DFT results

hydroxylated monoclinic HfO2(-111) surface (2.3 terminal OH/nm², 2.3 bridging OH/nm²), C atom (bonded to 3 H and Al) of intact adsorbed AlHMe2, θ = 0.76 nm⁻²; PBEsol ΔSCF on r2SCAN+rVV10 geometries (remark: not checked against measurements; a bond of the surface opens); core-level C 1s binding-energy shift (relative to C bonded to 3 H and Al in gaseous AlHMe2): -1.88 eV
GeAsSe (Pnna), interstitial Pt; r2SCAN+rVV10 (remark: this charge state isn't settled); distance from the Pt atom to its nearest neighbour, As (charge +4): 2.39 Å; distance from the Pt atom to its nearest neighbour, As (charge +2): 2.39 Å; distance from the Pt atom to its nearest neighbour, As (charge +1): 2.38 Å; distance from the Pt atom to its nearest neighbour, As (charge 0): 2.34 Å; distance from the Pt atom to its nearest neighbour, As (charge -2): 2.36 Å; distance from the Pt atom to its nearest neighbour, Ge (charge -4): 2.40 Å
adsorbate-free Al(111), surface Al atom (bonded to 9 Al, and to Ga of the adsorbate; 0.1 Å above the adsorbate-free surface's top heavy atom; one of 3 alike) beside reacted GaEt3 (split into C4H10Ga (on Al) and C2H5 (on Al)), θ = 0.91 nm⁻²; PBEsol ΔSCF on r2SCAN+rVV10 geometries (remark: its lab check passed, but had no case like this; other products may be lower); core-level Al 2p3/2 binding energy (from the Fermi level, calibrated to one measured line): 72.63 eV; core-level Al 2p3/2 binding-energy shift (relative to the substrate's own line): -0.02 eV
cubic Mg3CdTe4 (No. 215), Sn at the Mg position (SnMg), chemically ordered alloy; DFT-HSE06; zero phonon line (electron capture at charge +1): 1.47 eV; relaxation energy (electron capture at charge +1): 0.36 eV; mean phonon energy (electron capture at charge +1): 19 meV; lower bound on the Huang Rhys factor (electron capture at charge +1): 18.3; classical barrier to nonradiative capture (electron capture at charge +1): 0.87 eV; emission peak if radiative (electron capture at charge +1): 1.11 eV
the reaction HCHO* → CH2* + O* on Mo(110) precovered with 1.7 PhEt per nm², 1.75 nm² cell, PhEt: ethylbenzene; harmonic transition-state theory on rev-vdW-DF2 (remark: this method missed its lab check on clean surfaces' barriers; the search may have missed a lower arrangement of the layer; any barrier to entering the layer is left out); log10 of the reaction probability per collision from the gas (300 °C, if the layer doesn't block it): 0.0
a-Hf2Si2O5N2, reaction Hf-O + NH3 → Hf-NH2 + H-O of one molecule with one Hf-O bond, site selected for a low-lying product state, Hf–O distance 1.96 Å, first shell of 6 O for the attacked Hf and 2 Hf for the leaving O, Hf–O–Hf = 147°; r2SCAN+rVV10 (remark: a learned potential made the glass); calculated gap of the cell at Γ (before the molecule comes): 3.14 eV; calculated gap of the cell at Γ (with the molecule beside it, before it reacts): 3.27 eV
atomic Al adsorbed on Al/Ru-terminated RuAl(110); optB88-vdW//rev-vdW-DF2 (remark: the same calculation in rev-vdW-DF2 missed its lab check); formation energy (against Al(s)): -0.93 eV
amorphous ZrF4, reaction Zr* + 4 F* + 4 Si(CH3)3(OCH3)(g) → Zr vacancy + Zr(OCH3)4(g) + 4 SiF(CH3)3(g) at a top Zr atom (originally bonded to 6 F), 1.39 nm² cell; RPBE//r2SCAN+rVV10 (remark: r2SCAN+rVV10 missed its lab check on which materials etch; one site of one small amorphous model); overall reaction energy per atom removed: 1.00 eV
β-Si3N4(10-10) with 4.5 NH2 and 4.5 NH per nm², reaction N-H* + WF6 → N-WF5* + HF (first ligand exchange), 1.32 nm² cell; r2SCAN+rVV10 (remark: not checked against measurements; includes a rearrangement of the surface; other bonds change too); adsorption energy before reaction (negative if bound): -1.28 eV
gallium(III) arsenide (No. 216), ordered substitutional alloy with Sb occupying 1/8 of the As sites, F-43m Ga8As7Sb cell, zero net charge, [111] tensile loading, transverse and shear stresses relaxed; RPBE; true tensile stress (at 13.8% tensile strain): 8.88 GPa; true tensile stress (at 15% tensile strain): 8.80 GPa; true tensile stress (at 16.2% tensile strain): 8.45 GPa; true tensile stress (at 17.5% tensile strain): 7.50 GPa
β-gallium(III) oxide (No. 12), N–Ge complex (NO–GeGa), lowest-energy structure taken separately for each charge; DFT-r2SCAN (remark: the pair may not be bound; its two charges lie on unlike sites or axes; one charge would lose its carrier to a band; not checked against measurements); transition level above valence band (+2/+1): -0.03 eV; pressure coefficient of the transition level's height above the valence band (+2/+1): -6 meV/GPa; pressure coefficient of the transition level's depth below the conduction band (+2/+1): 51 meV/GPa
reactant complex of the gas-phase protolysis Hf(N(CH3)2)3Cp + N2H4 → Hf(N(CH3)2)2(NH2NH)Cp + HN(CH3)2, total electron spin 0; PBE0-D3(BJ)//ωB97X-D3(BJ) (remark: not checked against measurements); enthalpy at 298 K relative to the separated reactants: -35.7 kJ/mol